Simulation summary

Compound & Space group & Case & experiment & Method & Result \\
\hline
Ta7Ir6 & R-3m & - & - & PET-OMat-S (machine-learned potential) & E$_{form}$ -0.55 eV per atom \\
hexagonal diamond Si & P6$_3$/mmc & (10$\bar{1}$1) face, H-passivated thin film, t = 10.3 Å & - & DFT-PBEsol & VBM depth below vacuum 4.58 eV \\
CoCu2Al4 & R-3m & neutral Al vacancy (next to 6 Al, 3 Co and 3 Cu), 28-atom cell & - & DFT (r2SCAN) & average DOS within approximately ±0.4 eV of the Fermi level 0.370 states/eV per atom; spin polarisation in the vicinity of the Fermi level -14.47 %; M$_{tot}$ per cell 4.213 μ_B; largest local spin magnetic moment μ$_{spin}$ 1.400 μ_B \\
Hf2InN & R3m & (11-20) surface, 4.8 Å film & - & DFT-PBEsol & E$_{vac}$ − E$_F$ 3.68 eV \\
Li2TaO3 & C2/m & (010) surface, 13.2 Å film & - & hybrid DFT (HSE06) & calculated lowest direct bandgap 2.013 eV \\
InGa3Te2Se2 & P1 & - & - & rev-vdW-DF2 & atomic volume 29.2 Å3/atom \\
bcc Fe & Im-3m & Ge substituting for Fe, 1 in 32 & - & DFT (r2SCAN) & average DOS within approximately ±0.4 eV of the Fermi level 0.715 states/eV per atom; spin polarisation in the vicinity of the Fermi level -33.46 %; M$_{tot}$ per cell 77.82 μ_B; largest local spin magnetic moment μ$_{spin}$ 2.620 μ_B \\
La$_3$Ga$_3$Al$_8$ & Immm & Pb substituting for Ga (12-fold site), 1-in-9 replacement & - & vdW-DF-cx & average DOS within approximately ±0.4 eV of the Fermi level 0.385 states/eV per atom \\
wurtz-stannite AgCd$_2$GaS$_4$ & - & Al substituting for Cd, 1-in-8 replacement & undoped AgCd2GaS4 (orthorhombic, Pmn21): optical gap = 2.15 eV (300 K) & DFT-PBEsol & calculated largest energy gap near the Fermi level 1.038 eV; calculated HOMO-LUMO energy gap ΔE$_{HL}$ 0.000 eV \\
SrSnF$_6$ & P312 & Ta substituting for Sn, 1-in-6 replacement & - & DFT (r2SCAN) & M$_{tot}$ per cell 1 μ_B; largest local spin magnetic moment μ$_{spin}$ 0.502 μ_B \\
w-AlN & - & Li substituting for Al, 1-in-36 replacement & - & DFT (r2SCAN) & energy of substitution 6.18 eV \\
Ba$_3$Cu$_4$P$_4$ & P$\bar{3}$m1 & As substituting for P (3-fold site), 1-in-12 replacement & - & DFT (r2SCAN) & lattice parameter a 4.100 Å; c 16.69 Å; ⟨d⟩ from the doped site to its 3 NNs 2.450 Å; relative change in mean atomic volume 0.810 % \\
TiMoGe$_4$ & C2/m & vanadium substituting for Ti, 1-in-6 replacement & - & MACE-MPA-0 (machine-learned potential) & energy of substitution 0.51 eV \\
Y$_5$SnSe$_4$ & I4/m & - & - & hybrid DFT (HSE06) & calculated band gap 0.00 eV \\
Sr$_2$SnO$_4$ & P4$_2$/ncm & P substituting for O (site 2 of 3), 1-in-16 replacement & - & DFT (r2SCAN) & energy of substitution 7.41 eV \\
SnGe$_9$Si$_2$ & Cm & As substituting for Ge (site 4 of 9), 1-in-27 replacement & - & AM05 & calculated HOMO-LUMO energy gap ΔE$_{HL}$ 0.000 eV \\